{"formula": "rhombohedral Au4 Br8 Li1 Na3", "sg": "R-3m", "xc": "vdW-DF2", "remark": "doubtful: it includes the strain energy of another functional's geometry", "LiAuBr2–NaAuBr2 mixing energy (R-3m endmembers as reference) [meV/atom]": 2.389}
{"formula": "NaLi3Au4Br8", "sg": "R-3m", "xc": "r²SCAN", "LiAuBr2–NaAuBr2 mixing energy (R-3m endmembers as reference) [meV/atom]": 5.984}